DFT results

an isolated pair of neutral S and Pb atoms, lowest electronic state found, head-on collision, by centre-of-mass energy
functional: scalar-relativistic r²SCAN
remark: not checked against measurements
minimum internuclear distance at a collision energy of 300 eV: 0.855 Å
minimum internuclear distance at a collision energy of 1000 eV: 0.614 Å
minimum internuclear distance at a collision energy of 3000 eV: 0.428 Å

α-quartz SiO2(0001) with 9.7 geminal silanols per nm², after replacing 3.5 OH per nm² by Cl, cell area 1.44 nm²
functional: HSE06//r²SCAN+rVV10
shift of the vacuum level from the unmodified surface, relative to the potential deep in the slab: 0.12 eV

the gas-phase reaction HCl + SiH3OSiOSiH3 → SiHCl(OSiH3)2, second reactant: a molecular model of a twofold Si, which is a silylene; surface modeled: silica
functional: ωB97X-D3(BJ)
partial charge on the reaction-site silicon of the product (Hirshfeld): 0.50 e

Hf(NEtMe)4 adsorbed on Si0.5Ge0.5(100)-(2×1), with one H on each dimer atom, molecular adsorption, coverage 0.41 nm⁻²
functional: r²SCAN+rVV10
remark: one random arrangement of the alloy
net QTAIM charge of the adsorbate: -0.01 e
E_vac(after adsorption) − E_vac(before adsorption): -0.13 eV

non-crystalline Ga-Zn oxide of metal composition Ga:Zn = 2:1, Ga atom (bonded to 4 O; to 5 O without the defect; 2.30 Å from the defect) at an O vacancy holding one H (charge -1; as H on metal; the missing O was bonded to 3 Ga; nearest metals Ga at 1.9 Å, Ga at 1.9 Å, Ga at 2.3 Å, Zn at 3.2 Å and Ga at 3.3 Å)
functional: HSE06 on r²SCAN geometries
remark: such values missed their lab check; a learned potential made the glass; metals trap two of the electrons, and in HSE06 such forms are almost never as stable as charge +1
⁷¹Ga quadrupolar coupling constant C_Q: 14.8 MHz

tellurium-doped 4H-SiC (P6_3mc) containing 1.0×10²¹ cm⁻³ of substitutional Te_C (2.08% of that sublattice), periodic array of neutral dopants, site beside 4 Si (hexagonal), at the undoped r2SCAN lattice, site symmetry m, no spin-orbit coupling
functional: LAK on r²SCAN geometries
remark: not checked against measurements; another form is close in energy, and other methods may prefer it
doping-induced shift of the lowest sublevel of the split valence band edge: -0.384 eV
spectral weight of the lowest VBM-derived level: 14 %
dopant-induced energy shift of the second-lowest-lying state split from the valence-band edge: 0.061 eV
spectral weight of the second-lowest VBM-derived level: 45 %
shift on doping of the third-lowest level into which the valence band edge splits: 0.230 eV
spectral weight of the third-lowest level into which the valence band edge splits: 31 %

rock salt ZnO with uncompensated vacancies on 2.08% of the O sites, fully relaxed Zn48O47 supercell
functional: r²SCAN+rVV10
remark: this method missed its lab check
energy difference from the wurtzite phase, E − E_wurtzite: 165.1 meV per formula unit

BaNi2P2 [I4/mmm], r2SCAN structure
functional: r²SCAN+SOC + Boltzmann transport with a constant mean free path
remark: not checked against measurements
three-axis average of the transverse orbital MR at a field-mean free path product of 100 T nm: 0.74 %
three-axis average of the transverse orbital MR at a field-mean free path product of 1000 T nm: 33 %
orbital Δρ∥/ρ0 averaged over three axes at Bℓ = 100 T·nm: 0.21 %
orbital Δρ∥/ρ0 averaged over three axes at Bℓ = 1000 T·nm: 10 %

the reaction CH2NCH2* → CH2N* + CH2* on Si-terminated NiSi2(111)
functional: RPBE//rev-vdW-DF2
remark: not checked against measurements
reaction energy with each species adsorbed separately: 0.13 eV

reaction Mo(N(CH3)2)* + H* → Mo* + HN(CH3)2* on Mo(321)
functional: r²SCAN+rVV10//rev-vdW-DF2
remark: this method puts whole depositions too far uphill
reaction energy with each species adsorbed separately: 0.98 eV

HCHO(ads) → HCO(ads) + H(ads) on Ir(111) at a F precoverage of 13.6 nm⁻², A = 1.03 nm²
functional: RPBE//rev-vdW-DF2
remark: any barrier to entering the layer is left out
transition-state level on the energy profile, with the gas-phase reactant as zero: -0.01 eV

wurtzite BeO [P63mc], C migration by the vacancy mechanism, path: the lowest for long-range travel within one plane, on O's site, paired with a vacancy of O, charge 0
functional: PBEsol
remark: a rival form or path lies close; not checked against measurements
migration volume (positive if pressure raises the barrier): 3.9 Å3
biaxial strain sensitivity of the activation energy for migration, (001) plane, tension positive: -103 meV/%
smallest signed change in migration barrier per unit tensile strain over all orientations, uniaxial stress along [100]: -62 meV/%
highest change in migration barrier per unit tensile strain over all orientations, uniaxial stress along [100]: -8 meV/%

step AlI* + H* ⟶ HI* + Al* on the mixed Al/Ni-terminated NiAl(110) slab
functional: rev-vdW-DF2
remark: this method puts whole depositions too far uphill
reaction energy with each species adsorbed separately: 2.05 eV

Cu(111) with 25% of its top-layer atoms replaced by Ge
functional: r²SCAN+rVV10
remark: the added element's arrangement is assumed
εd − EF of surface-layer Cu: -2.83 eV

dissociation of gaseous ZrCl2I⁺ into ZrClI and Cl⁺
functional: ωB97M-V//ωB97X-D3(BJ)
remark: not checked against measurements
dissociation energy at 0 K: 10.45 eV

hydroxylated α-Al2O3(0001) slab bearing 15.3 bridging OH per square nanometer of surface, band of the bend of OH bonded to two Al (the 2nd highest in wavenumber of 3 such; 2 modes per cell) at the reacting site before the step O-H* + SiMe3(NMe2) → O-SiMe3* + HNMe2, simulation cell of 1.4 nm²
functional: PBEsol
remark: such values missed their lab check in r2SCAN+rVV10; less sure, as it couples to atoms that were held
intensity-weighted average harmonic wavenumber: 778 cm-1